{"formula": "SnZrO4", "sg": "Cmmm", "xc": "DFT-r2SCAN", "formation enthalpy [eV per atom]": -2.76}
{"formula": "Ti15PtO32", "sg": "P1", "case": "neutral missing O atom", "xc": "DFT-r2SCAN", "ΔM_tot per vacancy [μ_B]": 0.00}
{"formula": "In2AgRh3Mn2", "sg": "Pmmn", "xc": "DFT-r2SCAN", "formation enthalpy [eV per atom]": -0.39}
{"formula": "CsRbLa2Th2Ti2O12", "sg": "P-4", "xc": "DFT-r2SCAN", "net spin moment [μB/atom]": 0.00}
{"formula": "AlCdMgLiTe4 (1 1 0)", "sg": "I-4", "xc": "r2SCAN+rVV10", "surface energy per unit area [J/m²]": 0.68}
{"formula": "Al8Y5La3O24", "sg": "Pm", "xc": "DFT-HSE06", "computed band gap [eV]": 6.50}
{"formula": "InCuPt2", "sg": "P4/mmm", "xc": "DFT-HSE06", "density ρ [g/cm^3]": 15.26, "signed distance to the hull of all other phases (positive above) [meV per atom]": 16}
{"formula": "Al2MgO4", "sg": "Pmma", "xc": "DFT-r2SCAN", "incompressibility [GPa]": 190, "lab value": "Al2MgO4 (spinel, Fd-3m): bulk modulus 197 GPa"}